DFT results

With r²SCAN, we obtain for a Ga atom (neighbours O at 1.81, 1.85 and 1.89 Å; H at 1.60 Å; nearest metal Ga at 3.18 Å; 1.6 Å from the defect) at an O vacancy holding two H (charge +2; as one H on metal and a hydroxyl; the missing O was bonded to 1 In, 1 Ga and 1 Zn; nearest metals Ga at 1.8 Å, In at 2.4 Å, Zn at 2.5 Å, Zn at 3.0 Å and Ga at 3.6 Å) in amorphous InGaZnO4 (remark: such values missed their lab check; a learned potential made the glass) a ⁷¹Ga QCC (C_Q) of 12.9 MHz and an EFG asymmetry parameter η of 0.54.
Calculations on a Ga atom (bonded to 4 O; 3.26 Å from the defect) at interstitial H (charge -1; as a hydroxyl; nearest metals Zn at 2.4 Å, In at 2.5 Å, In at 2.5 Å, In at 2.6 Å and In at 2.9 Å) in amorphous In-Ga-Zn oxide (In:Ga:Zn = 2:3:1) with r²SCAN (remark: such values missed their lab check; a learned potential made the glass; metals trap two of the electrons, and in HSE06 such forms are almost never as stable as charge +1; includes a lasting rearrangement of the glass; the sign means little, as η is near 1) yield a ⁷¹Ga QCC (C_Q) of -10.0 MHz and an EFG asymmetry parameter η of 0.97.
With r2SCAN with semicore states, we obtain for a Ga atom (bonded to 5 O at 1.83 to 2.06 Å) in a-InGaZnO (In:Ga:Zn = 4:2:3) (undefected host, quenched structure no. 3) (remark: such values missed their lab check; a learned potential made the glass) a ⁷¹Ga QCC (C_Q) of -20.1 MHz.
With r²SCAN, we obtain for a Ga atom (bonded to 4 O; 2.47 Å from the defect) at an O vacancy holding two H (charge +2; as one H on metal and a hydroxyl; the missing O was bonded to 2 In and 1 Ga; nearest metals Ga at 1.9 Å, In at 2.1 Å, In at 2.2 Å, Ga at 3.2 Å and Ga at 3.2 Å) in amorphous In-Ga-Zn oxide (In:Ga:Zn = 1:3:2) (remark: such values missed their lab check; a learned potential made the glass) a ⁷¹Ga QCC (C_Q) of 17.3 MHz and an EFG asymmetry parameter η of 0.85.
With HSE06 on r2SCAN geometries, we obtain for a Ga atom (bonded to 4 O; 3.56 Å from the defect) at an O vacancy (charge +2; the missing O was bonded to 1 In, 1 Ga and 2 Zn; nearest metals Zn at 1.9 Å, In at 2.4 Å, Zn at 2.8 Å, Ga at 2.8 Å and Ga at 3.6 Å) in a-InGaZnO (In:Ga:Zn = 2:1:1) (remark: such values missed their lab check; a learned potential made the glass; includes a lasting rearrangement of the glass) a ⁷¹Ga QCC (C_Q) of -14.3 MHz.
Calculations on a Ga atom (bonded to 4 O; 3.41 Å from the defect) at interstitial H (charge -1; as a hydroxyl; nearest metals Zn at 2.4 Å, Ga at 2.5 Å, Zn at 2.6 Å, Ga at 2.7 Å and Zn at 2.7 Å) in a-InGaZnO (In:Ga:Zn = 1:2:1) with HSE06 on r2SCAN geometries (remark: such values missed their lab check; a learned potential made the glass; it may ionize in a larger cell; metals trap two of the electrons, and in HSE06 such forms are almost never as stable as charge +1) yield a ⁷¹Ga QCC (C_Q) of 22.4 MHz.
With HSE06 on r2SCAN geometries, we obtain for a Ga atom (bonded to 4 O and 1 H; to 4 O without the defect; 1.86 Å from the defect) at interstitial H (charge -1; as H on metal; nearest metals Ga at 1.5 Å, Ga at 1.9 Å, Ga at 2.9 Å, Ga at 3.2 Å and Ga at 3.3 Å) in amorphous Ga2O3 (remark: such values missed their lab check; a learned potential made the glass; usually not the lowest form at this charge) a ⁷¹Ga QCC (C_Q) of -32.0 MHz.
With HSE06 on r2SCAN geometries, we obtain for a Ga atom (bonded to 4 O; 2.77 Å from the defect) at interstitial H (charge +1; as a hydroxyl; nearest metals Ga at 2.4 Å, Ga at 2.6 Å, In at 2.6 Å, Ga at 2.8 Å and Ga at 2.9 Å) in a-InGaZnO (In:Ga:Zn = 1:4:1) (remark: such values missed their lab check; a learned potential made the glass; includes a lasting rearrangement of the glass) a ⁷¹Ga QCC (C_Q) of -16.6 MHz.
With HSE06 on r2SCAN geometries, we obtain for a Ga atom (bonded to 4 O at 1.80 to 1.89 Å) (the lower in coupling of 2 such) in amorphous Ga-Zn-O with Ga:Zn = 2:1 (undefected host, quenched structure no. 2) (remark: such values missed their lab check; a learned potential made the glass) a ⁷¹Ga QCC (C_Q) of -24.3 MHz.
With HSE06 on r2SCAN geometries, we obtain for a Ga atom (bonded to 4 O; 3.34 Å from the defect) at interstitial H (charge -1; as H on metal; nearest metals Ga at 1.6 Å, Ga at 2.3 Å, Zn at 2.6 Å, Zn at 3.1 Å and Zn at 3.3 Å) in a-InGaZnO (In:Ga:Zn = 1:3:6) (remark: such values missed their lab check; a learned potential made the glass; usually not the lowest form at this charge) a ⁷¹Ga QCC (C_Q) of 24.0 MHz.
Calculations on a Ga atom (bonded to 4 O; 3.80 Å from the defect) at an O vacancy (charge 0; the missing O was bonded to 3 In; nearest metals In at 1.4 Å, In at 2.1 Å, In at 2.2 Å, In at 3.2 Å and In at 3.6 Å) in a-InGaZnO (In:Ga:Zn = 10:1:1) with HSE06 on r2SCAN geometries (remark: such values missed their lab check; a learned potential made the glass) yield a ⁷¹Ga QCC (C_Q) of 14.0 MHz.